Computed values

When a surface Co atom (bonded to 7 Si, and to S of the adsorbate; 0.3 Å below the adsorbate-free surface's top heavy atom) beside intact adsorbed EtSH on bare CoSi$_{2}$(111) slab whose topmost trilayer is Si–Co–Si (surface coverage 0.91 nm⁻²) is calculated with r2SCAN on r2SCAN+rVV10 geometries, the atoms-in-molecules (AIM) charge on Co in the ground state is -0.66 e and the final-state partial charge on Co from Bader analysis, including the charge of the core hole is -0.45 e. We ran r2SCAN on r2SCAN+rVV10 geometries on a surface Co atom (bonded to 9 Co, and to F of the adsorbate; 0.2 Å above the adsorbate-free surface's top heavy atom; one of 6 alike) beside reacted MoF6 (split into F5Mo (on Co) and F (on Co)) on bare Co(0001) (coverage 1.19 per nm²) (remark: other products may be lower) and found that its atoms-in-molecules (AIM) charge on Co in the ground state is 0.24 e, its final-state partial charge on Co from Bader analysis, including the charge of the core hole is 0.10 e, its local spin moment m$_{s}$(Co) in the ground state is 1.94 μ_B and its on-site spin magnetic moment μ$_{s}$ of Co (XPS final state, with core hole) is 0.59 μ_B.